Calculated properties

The (110) surface plane of half-Heusler SnCuMg (6.5 Å thick) was studied in rev-vdW-DF2 (remark: doubtful), where its DOS near EF (about ±0.2 eV) equals 0.415 states/eV per atom.
A (001)-oriented slab of MoCaO4 (~8 Å thick, outermost O replaced by Se) was studied in HSE06@PBE, where its CBM depth below vacuum equals 4.11 eV.
The (0001) surface plane of InScO3 (R-3) (9.6 Å thick) was studied in DFT-PBEsol, where its CBM depth below vacuum equals 3.53 eV.
V substituting for Ge (4-fold site) in γ-Ge3N4 (Fd-3m) (1 in 12) was studied in DFT-PBEsol (remark: doubtful: it includes the strain energy of another functional's geometry), where its energy of substitution equals -0.58 eV.
Nb2LiNaO6 (R3) was studied in DFT-PBEsol, where its volume per atom equals 11.3 Å^3/atom.
ordered GaSb0.25As0.75 (P-43m) was studied in PET-OMat-S (machine-learned potential), where its bulk elastic modulus equals 54 GPa.
BiScSb2Se3Te3 (Pm) was studied in SevenNet-0 (machine-learned potential), where its bulk elastic modulus equals 12 GPa.
Within revPBE, the (100) surface of La2Sb (I4/mmm) (4.7 Å film) is found to have a DOS near EF (about ±0.2 eV) of 1.766 states/eV per atom.
The (11-20) surface plane of VTi2CN2 (P3m1) (4.4 Å thick) was studied in DFT-r2SCAN, where its work function equals 3.60 eV.
An ultrathin sheet of SnTiSe4 (C2/m) (1L) was studied in DFT (LDA), where its work function equals 5.78 eV.
HfZrTa2O8 (Pm) was studied in DFT-r2SCAN, where its DOS near EF (about ±0.4 eV) equals 0.402 states/eV per atom.
The neutral H interstitial in C (C2/m) (calculated in a cell of 36 atoms) was studied in DFT-HSE06, where its calculated energy gap between occupied and unoccupied states equals 0.018 eV, its total magnetization of the cell equals 1 μB and its largest on-site spin moment equals 0.371 μB.